Calculated properties

Crystal; Space group; Case; Functional; Volume [Å³ per atom]
Zr2N2O; P1; -; CHGNet 0.3.0 (machine-learned potential); 13.2
Pt3Se4Te2; P-3m1; P-3m1 order with 67% unlike pairs; PBE+D3(BJ); 21.1